Calculated properties

Nb3Al (Pm-3n), free-standing 1.02 nm diameter [100] nanowire, 24 atoms per repeat, as Al6Nb18, 300 K, current along the wire / RPBE on rescaled r2SCAN geometries (remark: not checked against measurements) / ballistic conductance at E − EF = -0.2 eV 3.35 G₀ / ballistic conductance at E − EF = -0.1 eV 3.50 G₀ / ballistic conductance at E − EF = +0.1 eV 3.87 G₀ / ballistic conductance at E − EF = +0.2 eV 3.27 G₀
Al3Zr (I4/mmm), unsupported nanowire of diameter 0.62 nm with its axis along [100], made, D023 structure, 7 atoms per repeat, as Al5Zr2, 300 K, current along the wire / PBEsol on rescaled r2SCAN geometries (remark: not checked against measurements) / ballistic conductance at E − EF = -0.2 eV 3.89 G₀ / ballistic conductance at E − EF = -0.1 eV 4.49 G₀ / ballistic conductance at E − EF = +0.1 eV 3.87 G₀ / ballistic conductance at E − EF = +0.2 eV 3.04 G₀